DFT results

[r2SCAN+U] monoclinic Ce₄RhBr₅ [C2/m, No. 12]: mean Bader basin volume V_Bader of Ce = 24.0 Å3, mean Bader basin volume V_Bader of Rh = 32.6 Å3, mean Bader basin volume V_Bader of Br = 37.8 Å3
[r2SCAN+rVV10] Ca(NH3)2(BH4)2 [Pbcn]: mean Bader basin volume V_Bader of Ca = 12.7 Å3, mean Bader basin volume V_Bader of B = 3.6 Å3, mean Bader basin volume V_Bader of N = 16.8 Å3, mean Bader basin volume V_Bader of H = 7.2 Å3
[r²SCAN] SrPtIn4 [Cmcm]: mean Bader basin volume V_Bader of Sr = 19.7 Å3, mean Bader basin volume V_Bader of Pt = 26.4 Å3, mean Bader basin volume V_Bader of In = 25.4 Å3
[r2SCAN+rVV10] orthorhombic C₁₀H₈ClN [Pca2₁, No. 29]: mean Bader basin volume V_Bader of C = 10.2 Å3, mean Bader basin volume V_Bader of H = 6.4 Å3, mean Bader basin volume V_Bader of N = 15.6 Å3, mean Bader basin volume V_Bader of Cl = 29.6 Å3
[r2SCAN+U] rhombohedral NiFe(BO₃)₂ [R3̄, No. 148]: mean Bader basin volume V_Bader of Ni = 8.1 Å3, mean Bader basin volume V_Bader of Fe = 7.3 Å3, mean Bader basin volume V_Bader of B = 1.4 Å3, mean Bader basin volume V_Bader of O = 11.6 Å3
[r2SCAN+U] BaYCoMnO5 [P4mm]: mean Bader basin volume V_Bader of Ba = 21.8 Å3, mean Bader basin volume V_Bader of Y = 12.0 Å3, mean Bader basin volume V_Bader of Co = 9.4 Å3, mean Bader basin volume V_Bader of Mn = 9.2 Å3, mean Bader basin volume V_Bader of O = 12.6 Å3
[r²SCAN] monoclinic ordered TiGe₀.₂₅Si₀.₇₅ [P2₁/m, No. 11]: mean Bader basin volume V_Bader of Ti = 10.8 Å3, mean Bader basin volume V_Bader of Ge = 20.0 Å3, mean Bader basin volume V_Bader of Si = 19.1 Å3
[r²SCAN] beta-NaSn: mean Bader basin volume V_Bader of Na = 11.7 Å3, mean Bader basin volume V_Bader of Sn = 47.6 Å3
[r2SCAN+rVV10] monoclinic PdN₂F₂ [C2/m, No. 12]: mean Bader basin volume V_Bader of Pd = 17.3 Å3, mean Bader basin volume V_Bader of N = 16.5 Å3, mean Bader basin volume V_Bader of F = 13.8 Å3
[r²SCAN] sinoite (disilicon dinitride oxide): mean Bader basin volume V_Bader of Si = 3.0 Å3, mean Bader basin volume V_Bader of O = 17.9 Å3, mean Bader basin volume V_Bader of N = 17.5 Å3
[r²SCAN] tetragonal TiTaMoRu [P4mm, No. 99]: mean Bader basin volume V_Bader of Ti = 9.9 Å3, mean Bader basin volume V_Bader of Ta = 14.3 Å3, mean Bader basin volume V_Bader of Mo = 18.6 Å3, mean Bader basin volume V_Bader of Ru = 19.7 Å3
[r2SCAN+U] GdMnO3 [Pnma]: mean Bader basin volume V_Bader of Gd = 13.9 Å3, mean Bader basin volume V_Bader of Mn = 7.7 Å3, mean Bader basin volume V_Bader of O = 12.2 Å3
[r2SCAN+rVV10] tetragonal C₂₄H₂₀AsI [I4̄, No. 82]: mean Bader basin volume V_Bader of C = 11.5 Å3, mean Bader basin volume V_Bader of H = 6.3 Å3, mean Bader basin volume V_Bader of As = 12.9 Å3, mean Bader basin volume V_Bader of I = 62.9 Å3
[r²SCAN] orthorhombic Bi₂ZnF₁₁ [Ibam, No. 72]: mean Bader basin volume V_Bader of Bi = 12.8 Å3, mean Bader basin volume V_Bader of Zn = 9.2 Å3, mean Bader basin volume V_Bader of F = 14.9 Å3
[r2SCAN+U] Li2AgCrCl6 [R3]: mean Bader basin volume V_Bader of Li = 3.7 Å3, mean Bader basin volume V_Bader of Ag = 19.2 Å3, mean Bader basin volume V_Bader of Cr = 9.3 Å3, mean Bader basin volume V_Bader of Cl = 27.8 Å3
[r²SCAN] monoclinic PrCuSe₂ [P2₁/c, No. 14]: mean Bader basin volume V_Bader of Pr = 20.1 Å3, mean Bader basin volume V_Bader of Cu = 14.2 Å3, mean Bader basin volume V_Bader of Se = 28.6 Å3
[r²SCAN] CaAg2In2 [C2/m]: mean Bader basin volume V_Bader of Ca = 15.9 Å3, mean Bader basin volume V_Bader of Ag = 25.0 Å3, mean Bader basin volume V_Bader of In = 28.0 Å3
[r²SCAN] orthorhombic YMnSi₂ [Pnma, No. 62]: mean Bader basin volume V_Bader of Y = 15.2 Å3, mean Bader basin volume V_Bader of Mn = 13.7 Å3, mean Bader basin volume V_Bader of Si = 20.3 Å3
[r²SCAN] monoclinic FeRh₂Pt₈ [C2/m, No. 12]: mean Bader basin volume V_Bader of Fe = 9.4 Å3, mean Bader basin volume V_Bader of Rh = 13.6 Å3, mean Bader basin volume V_Bader of Pt = 15.8 Å3
[r2SCAN+U] monoclinic CeYAc₂O₆ [P2₁/c, No. 14]: mean Bader basin volume V_Bader of Ce = 17.4 Å3, mean Bader basin volume V_Bader of Y = 12.3 Å3, mean Bader basin volume V_Bader of Ac = 22.4 Å3, mean Bader basin volume V_Bader of O = 15.6 Å3
[r2SCAN+rVV10] triclinic C₁₂H₁₃NO₄ [P1̄, No. 2]: mean Bader basin volume V_Bader of C = 9.2 Å3, mean Bader basin volume V_Bader of H = 6.1 Å3, mean Bader basin volume V_Bader of O = 15.9 Å3, mean Bader basin volume V_Bader of N = 12.7 Å3
[r2SCAN+U] monoclinic AgW(PO₄)₂ [C2/m, No. 12]: mean Bader basin volume V_Bader of Ag = 24.0 Å3, mean Bader basin volume V_Bader of W = 9.5 Å3, mean Bader basin volume V_Bader of P = 2.9 Å3, mean Bader basin volume V_Bader of O = 15.5 Å3
[r2SCAN+rVV10] monoclinic C₉H₆O₄ [P2₁/c, No. 14]: mean Bader basin volume V_Bader of C = 8.3 Å3, mean Bader basin volume V_Bader of H = 6.2 Å3, mean Bader basin volume V_Bader of O = 15.4 Å3
[r2SCAN+rVV10] monoclinic Sr₅P₈ [C2/m, No. 12]: mean Bader basin volume V_Bader of Sr = 19.7 Å3, mean Bader basin volume V_Bader of P = 29.3 Å3